Calculated properties

* BaSr<sub>2</sub>As<sub>2</sub>O<sub>8</sub> in R-3m, free carriers (electrons): HSE06 + SOC highest power factor over relaxation time (300 K) 2.6 ×10¹⁰ W/(m K² s), highest power factor over relaxation time (600 K) 7.3 ×10¹⁰ W/(m K² s), highest power factor over relaxation time (900 K) 13 ×10¹⁰ W/(m K² s)
* Y<sub>2</sub>Ba<sub>3</sub>O<sub>6</sub> in I4/mmm, free carriers (electrons): r2SCAN + SOC highest power factor over relaxation time (300 K) 5.6 ×10¹⁰ W/(m K² s), highest power factor over relaxation time (600 K) 11 ×10¹⁰ W/(m K² s), highest power factor over relaxation time (900 K) 17 ×10¹⁰ W/(m K² s)